First-principles data

When the (110) surface of TiSi (Fm-3m) (5.3 Å film) is calculated with DFT-PBEsol, the avg. NN distance r_NN is 2.479 Å, the film thickness (nucleus to nucleus) is 3.928 Å and the shortest interatomic contact is 2.426 Å. We ran DFT-PBE on In4Ga2PNAs4 (C222, #21) and found that its computed band gap is 0.00 eV.